First-principles data

Within r2SCAN, HgPb2Se6Sn3 in No. 8 (lattice parameters set to Pb2Sn3HgS6 values) (remark: without LO-TO splitting) is found to have a highest zone-center phonon frequency of 187 cm-1.
Cs2LiAlCl6 in Fm-3m (at 0.5 GPa) was studied in G0W0+BSE, where its binding energy of the lowest direct exciton equals 0.834 eV and its refractive index at 589 nm with excitons equals 1.771.
Within HSE06, AgAlTe2 in No. 156 is found to have a lattice constant a of 4.059 Å, a lattice constant c of 7.541 Å, a density of 6.021 g/cm³, a mean distance to the nearest neighbour of 2.760 Å and a mean distance from Ag to its 4 nearest neighbours of 2.871 Å.
ordered CsK0.5Rb0.5Te in No. 115 was studied in MACE-MPA-0 (machine-learned potential), where its volume equals 54.4 Å³/atom.
TaMoAs2 in Imm2 (+1% biaxial strain in the (100) plane) was studied in SCAN+rVV10, where its density of states within about 0.2 eV of the Fermi level equals 0.340 states/eV per atom, its mean Fermi velocity equals 4.991 10⁵ m/s, its energy relative to the unstrained cell equals 3.314 meV/atom and its mean in-plane stress, positive in tension equals 3.238 GPa.
Within HSE06, Zn2Sn3O8 in C2/m is found to have a calculated band gap of 3.33 eV.
Ag2HgSSe3Sn in No. 8 was studied in PBEsol+D3, where its calculated band gap equals 0.00 eV.
YZn2 in No. 189 was studied in HSE06, where its calculated band gap equals 0.00 eV.
Within PBEsol, YZr3 in No. 187 is found to have a resistivity times mean free path, ρλ (mean over directions) of 16.25 10⁻¹⁶ Ω m², a resistivity times mean free path, ρλ (in the basal plane) of 15.55 10⁻¹⁶ Ω m², a resistivity times mean free path, ρλ (along c) of 17.83 10⁻¹⁶ Ω m², a Poisson's ratio (Hill average) of 0.289, a longitudinal speed of sound in a polycrystal of 4.568 km/s and a transverse speed of sound in a polycrystal of 2.489 km/s.
C5Si4Ti in No. 44 was studied in GFN1-xTB (tight binding), where its volume equals 11.3 Å³/atom.
Within HSE06, PdRh2Si2 in No. 127 is found to have a calculated band gap of 0.00 eV.
Within PBEsol, BiFO2Pb in No. 11 is found to have a mean electron effective mass of 0.54 m_e.
ordered Mg0.5Zn0.5S0.5Se0.5 in No. 160 (pressure: 1 GPa) was studied in r2SCAN, where its change in volume equals -1.561 %.
M-type LuO4Ta (biaxially strained by -2.4% in the (001) plane, cell otherwise fixed) was studied in r2SCAN, where its energy relative to the unstrained cell equals 17.56 meV/atom and its mean in-plane stress, positive in tension equals -10.56 GPa.
Within PBEsol, ordered K0.75Na0.25CN in No. 42 (remark: doubtful: the cell and its end members may not have kept one structure) is found to have an energy of mixing from NaCN and KCN in the Pmmn structure of 8.417 meV/atom.
Within r2SCAN, P4Sc3V in No. 156 is found to have an elastic constant C33 of 218.1 GPa, an elastic constant C44 of 95.79 GPa, a Poisson's ratio (Hill average) of 0.231, a longitudinal speed of sound in a polycrystal of 7.655 km/s, a transverse speed of sound in a polycrystal of 4.528 km/s and an elastic Debye temperature of 574.7 K.
Within r2SCANh, Cd3PbS4 in No. 8 (lattice parameters set to PbCd3Se4 values) is found to have a calculated smallest direct gap of 2.393 eV.
BiGaIn2S6 in No. 8 was studied in HSE06+D3(BJ), where its hole mass (harmonic mean over directions) equals 0.757 m_e and its highest zone-centre vibration of the computed cell equals 365.6 cm⁻¹.
Within optB86b-vdW, Ba2Y2O5 in C2/m is found to have a hole mass (harmonic mean over directions) of 1.371 m_e.
Within MS-PBEl, Hf2MoTl in No. 65 is found to have a volume of 20.0 Å³/atom.
Within PET-OMat-S (machine-learned potential), MoW3 in Immm (-2% biaxial strain in the (010) plane) is found to have a volume of 15.7 Å³/atom.
CdAl4P4Te in R3m was studied in r2SCAN, where its formation energy equals -0.61 eV/atom.
Within TM, Mg3GeS4 in I-42m is found to have a formation energy of -1.04 eV/atom.
Within PBEsol, ordered Ta0.75Nb0.25CoSi in No. 215 is found to have a bulk modulus of 217 GPa.
AlNi5 in No. 65 (-4.5% strain along the [001] axis, no transverse cell relaxation) was studied in MS-B86bl, where its net magnetic moment equals 0.31 μB/atom.
Within r2SCAN, In3Sc2Se6Y in No. 12 is found to have a mean distance from the Se site to its 6 nearest neighbours of 3.015 Å.
Within MS0, Zn7Al in P-6m2 is found to have a calculated band gap of 0.00 eV.
Within MACE-MPA-0 (machine-learned potential), V4WZr in No. 216 is found to have a volume of 15.3 Å³/atom.
Within r2SCAN, W2STe3 in P-3m1 (remark: doubtful: it includes the strain energy of another functional's geometry) is found to have a formation energy of -0.23 eV/atom.
AgAuMg2 in No. 225 (initial space group I4/mmm) was studied in HSE06, where its calculated band gap equals 0.00 eV.
CuTaZn2 in No. 99 was studied in PET-OMat-S (machine-learned potential), where its elastic constant C44 equals 90.23 GPa, its Poisson's ratio (Hill average) equals 0.296, its longitudinal speed of sound in a polycrystal equals 4.299 km/s, its transverse speed of sound in a polycrystal equals 2.315 km/s and its elastic Debye temperature equals 314.0 K.
Sr2NiGe in R3m was studied in PBEsol, where its volume equals 30.4 Å³/atom.